1. CaAg2Te2 [P-3m1]: PET-OMAD-S (machine-learned potential) formation energy -0.66 eV/atom
2. layered hexagonal MgMoN₂: GGA-PBEsol formation energy -1.04 eV/atom